DFT results

## MgZnO2 (Pmn21), -0.8% uniaxial strain along [001]
DFT-PBE results
longest distance from O to its first shell of neighbours: 2.010 Å
mean transverse strain: 0.246 %

## beta-K2CO3, uniaxial [010] strain of +1%
DFT-r2SCAN results
longest distance from O to its first shell of neighbours: 1.298 Å
mean transverse strain: -0.376 %

## monoclinic Ba2LaNbO6 (C2/m, #12), -3% (001) biaxial strain
DFT-PBEsol results
longest distance from O to its first shell of neighbours: 1.996 Å
strain normal to the (001) plane: 3.193 %

## monoclinic HfSn3O8 (Pm, #6), uniaxial [100] strain of -0.8%
DFT-PBE results
longest distance from O to its first shell of neighbours: 2.158 Å
mean transverse strain: 0.025 %

## monoclinic BaBiO3 (C2/m, #12), +2% (100) biaxial strain
DFT-PBE results
longest distance from O to its first shell of neighbours: 2.364 Å
strain normal to the (100) plane: -1.277 %

## zabuyelite (Li2CO3) (C2/c, #15), +2.4% (001) biaxial strain
DFT-PBEsol results
longest distance from O to its first shell of neighbours: 1.303 Å
strain normal to the (001) plane: -4.029 %

## monoclinic TiSe2O6 (P21/c, #14), +1.6% (001) biaxial strain
DFT-PBEsol results
longest distance from O to its first shell of neighbours: 1.927 Å

## monoclinic CdZn5O6 (Cm, #8), -1.2% (100) biaxial strain
DFT (LDA) results
longest distance from O to its first shell of neighbours: 2.135 Å
strain normal to the (100) plane: 1.171 %